{"formula": "SiO2/4H-SiC(11-20)", "case": "Si dangling bond (backed by three C) (charge +1; 1.1 Å into the 4H-SiC from the interface; nearest its centre are Si at 0.0 Å, C at 1.7 Å and C at 1.8 Å) in a stack", "xc": "PBEsol on HSE06 geometries", "remark": "atoms' shifts narrowly missed their lab check; one small model of the interface", "initial-state C 1s binding-energy shift caused by the defect (one atom 3.4 Å from the defect's centre) [eV]": 0.56}